formula  symmetry  functional  remark  bulk modulus [GPa]
Mn2Ti2CSi2  No. 139  HSE06 hybrid DFT  doubtful  126
Zr3Ru3GeSi2  No. 189  DFT (PBEsol)  -  204
B1 NpS  -  PET-OMat-S (machine-learned potential)  -  84
Mn5C3  I4/mcm  DFT (PBEsol)  -  378
MnFeRhGe  No. 216  PET-OMat-S (machine-learned potential)  -  178
La2Ru3CoPb4  No. 115  DFT (PBEsol)  -  95
VGe2  No. 139  r2SCAN meta-GGA  -  146
Hg3ZnSTeSe2  No. 38  Stillinger-Weber (force field)  -  58